First-principles data

r2SCAN gives LaMgIn (P-62m, no. 189) a bulk modulus of 49 GPa.